{"formula": "SnInPt", "sg": "F-43m, No. 216", "xc": "PET-MAD-S 1.6 (machine-learned potential)", "bulk modulus [GPa]": 85}